First-principles data

formula, case, functional, remark, breaking Ir-H bond distance at the TS [Å], "magnitude of the imaginary vibrational wavenumber at the saddle point, slab kept rigid [1/cm]", q_Bader(ads) at the TS [e], "ZPE correction to Ea,fwd [eV]"
*IrH(CO)₄ → *Ir(CO)₄ + *H on Ir(111) predosed with oxygen to 7.8 atoms nm⁻², slab area 1.03 × 10⁻¹⁴ cm² per cell, rev-vdW-DF2, "the layer rearranges into a higher form than its reference, and a lower one may exist", 2.26, 112, 0.05, -0.03